wurtzite AlN (P6₃mc), Ca-Ca pair (Ca_Al–Ca_Al), charge 0, spin 1, about C1 symmetry, nucleus: Ca with 4 N at 2.18 to 2.25 Å, part of the defect, 2.21 Å from the atom with the most spin
functional: r²SCAN on HSE06 geometries
quadrupole coupling constant e²qQ/h of ⁴³Ca: -3.14 MHz
N↑ − N↓ in the atom's Voronoi cell: 0.046 electrons

β-Ga₂O₃ (C2/m), Al-Ca pair (Al_Ga–Ca_Ga), charge 0, spin 1/2, on the Ga site with 6 O at a mean 2.00 Å and the Ga site with 6 O at a mean 2.00 Å, about C1 symmetry, nucleus: Ca with 6 O at 2.14 to 2.32 Å, part of the defect, 2.32 Å from the atom with the most spin
functional: r²SCAN on HSE06 geometries
quadrupole coupling constant e²qQ/h of ⁴³Ca: -4.13 MHz
N↑ − N↓ in the atom's Voronoi cell: -0.004 electrons

α-Al2O3 (R-3c), Ca on Al's site next to interstitial H, charge +1, spin 1/2, about C1 symmetry, nucleus: Ca with 7 O at 2.08 to 2.89 Å and 1 H at 2.15 Å, part of the defect, 3.99 Å from the atom with the most spin
functional: PBEsol on HSE06 geometries
quadrupole coupling constant e²qQ/h of ⁴³Ca: -5.40 MHz
N↑ − N↓ in the atom's Voronoi cell: 0.019 electrons